1. a free-standing (011) film of 8 cation layers cut from monoclinic (P21/c) Hf0.5Zr0.5O2, Hf and Zr in alternate planes, with 3 × (O replaced by 2 F) on each face per 38 Å² cell: r²SCAN+rVV10 (remark: not checked against measurements) cation interlayer distance d_7,8, counted from the higher-vacuum-level face 1.696 angstrom
2. freestanding HfO2 membrane with (011) faces and 8 cation layers, derived from the polar oIII polymorph (Pca2_1), polar axis [001], NH3-covered surfaces (1 NH3/37 Å² each): r²SCAN+rVV10 (remark: not checked against measurements; it may have no barrier to the lower form; only metastable) interlayer separation Δz between cation planes 7 and 8 (plane 1 at the positive polar surface) 1.579 angstrom